Task: estimate the LC-ωPBE+SOC result for In7P2As2Sb3 in I-4m2.
Answer: calculated band gap 4.29 eV

Q: What does LDA (VWN) give for GaPtHf in P-6m2?
A: The density of states within about 0.4 eV of the Fermi level is 0.649 states/eV per atom.

Task: estimate the MACE-MPA-0 (machine-learned potential) result for fluorite-type In2Pt (+2.25% uniaxial strain along [110]).
Answer: lowest optical phonon at the zone centre (negative if imaginary) 118.6 cm⁻¹

Q: What does rVV10 give for 4H-SnS2 in P63mc?
A: The volume is 23.6 Å³/atom.